DFT results

Formula & Space group & Case & Method & Remark & net unpaired spin on all sulfur atoms combined [electrons] & net unpaired spin on all silicon atoms combined [electrons] & net unpaired spin on all zinc atoms combined [electrons] \\
\hline
diamond cubic Si & Fd-3m & S on Si's site next to Zn on Si's site, charge +1, spin 1/2, about Cs symmetry & r²SCAN on HSE06 geometries & probably depends on the cell's size & 0.01 & 0.90 & 0.09 \\